First-principles data

ωB97M-V/SMD//B3LYP-D4 with no outer waters predicts that [Al(CHO2)(H2O)5]2+ (solvent: water) (octahedral, singlet, ligand bound by 1 carboxyl O; ligand, in any protonation state: formate) has a net atomic charge of aluminum from intrinsic atomic orbitals of 1.54 e, an IAO charge on the CHO2 ligand of -0.57 e, an average IAO charge per water ligand of 0.21 e and an IAO charge on the most positive H of 0.459 e. ωB97M-V/SMD//B3LYP-D4 with no outer waters gives aqueous [Al(C2O4)(OH)(H2O)3] (octahedral, singlet, ligand bound by 2 carboxyl O; ligand, in any protonation state: oxalate) a net atomic charge of aluminum from intrinsic atomic orbitals of 1.48 e, an intrinsic atomic orbital charge on the oxalate ligand of -1.46 e, an average IAO charge per water ligand of 0.20 e, an intrinsic atomic orbital (IAO) charge of the hydroxo ligand of -0.63 e and an IAO charge on the most positive H of 0.447 e. ωB97M-V/SMD//B3LYP-D4 with no outer waters predicts that [Al(SO4)(H2O)5]⁺(aq) (octahedral, singlet, ligand bound by 1 sulfuryl O; ligand, in any protonation state: sulfate) has a net atomic charge of aluminum from intrinsic atomic orbitals of 1.52 e, an IAO charge on the SO4 ligand of -1.48 e, an average IAO charge per water ligand of 0.19 e and an IAO charge on the most positive H of 0.459 e. ωB97M-V/SMD//B3LYP-D4 with no outer waters gives the [Al(C6H16NO3)(OH)(H2O)4]³⁺ complex in water (octahedral, singlet, ligand bound by 1 alcohol OH, protonated at alcohol O ×2, amine N and coordinated alcohol O; ligand, in any protonation state: triethanolamine) a net atomic charge of aluminum from intrinsic atomic orbitals of 1.51 e, an intrinsic atomic orbital charge on the triethanolamine ligand of 1.30 e, an average IAO charge per water ligand of 0.18 e, an intrinsic atomic orbital (IAO) charge of the hydroxo ligand of -0.54 e and an IAO charge on the most positive H of 0.453 e. ωB97M-V/SMD//B3LYP-D4 with no outer waters predicts that [Al(C3H7NO2)(OH)(H2O)4]2+ (solvent: water) (octahedral, singlet, ligand bound by 1 carboxyl O, protonated at amine N; ligand, in any protonation state: L-alaninate) has a net atomic charge of aluminum from intrinsic atomic orbitals of 1.50 e, an intrinsic atomic orbital charge on the L-alaninate ligand of 0.38 e, an average IAO charge per water ligand of 0.19 e, an intrinsic atomic orbital (IAO) charge of the hydroxo ligand of -0.62 e and an IAO charge on the most positive H of 0.449 e. ωB97M-V/SMD//B3LYP-D4 with no outer waters predicts that the [Al(C6H5O7)(H2O)3] species in an aqueous medium (octahedral, singlet, ligand bound by 1 alcohol O and 2 carboxyl O, protonated at carboxyl O; ligand, in any protonation state: citrate) has a net atomic charge of aluminum from intrinsic atomic orbitals of 1.47 e, an intrinsic atomic orbital charge on the citrate ligand of -2.11 e, an average IAO charge per water ligand of 0.21 e and an IAO charge on the most positive H of 0.452 e. ωB97M-V/SMD//B3LYP-D4 with no outer waters predicts that AlF4(H2O)2⁻ (aq) (octahedral, spin multiplicity 1) has a net atomic charge of aluminum from intrinsic atomic orbitals of 1.53 e, a mean IAO ligand charge ⟨q(F)⟩ of -0.71 e, an average IAO charge per water ligand of 0.16 e and an IAO charge on the most positive H of 0.431 e. ωB97M-V/SMD//B3LYP-D4 with no outer waters gives [Al(C4H4O6)(H2O)4]⁺(aq) (octahedral, singlet, ligand bound by 1 alcohol O and 1 carboxyl O, protonated at alcohol O and carboxyl O; ligand, in any protonation state: L-tartrate) a net atomic charge of aluminum from intrinsic atomic orbitals of 1.50 e, an intrinsic atomic orbital charge on the L-tartrate ligand of -1.30 e, an average IAO charge per water ligand of 0.20 e and an IAO charge on the most positive H of 0.456 e. ωB97M-V/SMD//B3LYP-D4 with no outer waters predicts that Al(C6H4O2)2(H2O)2⁻ (aq) (octahedral, singlet, ligand bound by 4 phenolic O; ligand, in any protonation state: catecholate) has a net atomic charge of aluminum from intrinsic atomic orbitals of 1.42 e, a mean intrinsic atomic orbital charge per catecholate ligand of -1.39 e, an average IAO charge per water ligand of 0.18 e and an IAO charge on the most positive H of 0.435 e. ωB97M-V/SMD//B3LYP-D4 with no outer waters predicts that aqueous [AlF6]³⁻ (octahedral, singlet) has a net atomic charge of aluminum from intrinsic atomic orbitals of 1.47 e and a mean IAO ligand charge ⟨q(F)⟩ of -0.74 e. ωB97M-V/SMD//B3LYP-D4 with no outer waters predicts that aqueous [Al(C2H4NO2)(OH)(H2O)3]⁺ (octahedral, singlet, ligand bound by 1 amine N and 1 carboxyl O; ligand, in any protonation state: glycinate) has a net atomic charge of aluminum from intrinsic atomic orbitals of 1.48 e, an intrinsic atomic orbital charge on the glycinate ligand of -0.47 e, an average IAO charge per water ligand of 0.20 e, an intrinsic atomic orbital (IAO) charge of the hydroxo ligand of -0.62 e and an IAO charge on the most positive H of 0.448 e. ωB97M-V/SMD//B3LYP-D4 with no outer waters predicts that [Al(C7H5O2)(H2O)5]2+ (solvent: water) (octahedral, singlet, ligand bound by 1 carboxyl O; ligand, in any protonation state: benzoate) has a net atomic charge of aluminum from intrinsic atomic orbitals of 1.54 e, an intrinsic atomic orbital charge on the benzoate ligand of -0.56 e, an average IAO charge per water ligand of 0.20 e and an IAO charge on the most positive H of 0.458 e. ωB97M-V/SMD//B3LYP-D4 with no outer waters predicts that [Al(HO2)(OH)(H2O)4]⁺(aq) (octahedral, singlet, ligand bound by 1 O, protonated at O; ligand, in any protonation state: peroxide) has a net atomic charge of aluminum from intrinsic atomic orbitals of 1.48 e, an IAO charge on the HO2 ligand of -0.61 e, an average IAO charge per water ligand of 0.19 e, an intrinsic atomic orbital (IAO) charge of the hydroxo ligand of -0.62 e and an IAO charge on the most positive H of 0.448 e. ωB97M-V/SMD//B3LYP-D4 with no outer waters gives the [Al(C3H2O4)(OH)(H2O)3] species in an aqueous medium (octahedral, singlet, ligand bound by 2 carboxyl O; ligand, in any protonation state: malonate) a net atomic charge of aluminum from intrinsic atomic orbitals of 1.46 e, an intrinsic atomic orbital charge on the malonate ligand of -1.41 e, an average IAO charge per water ligand of 0.19 e, an intrinsic atomic orbital (IAO) charge of the hydroxo ligand of -0.63 e and an IAO charge on the most positive H of 0.443 e.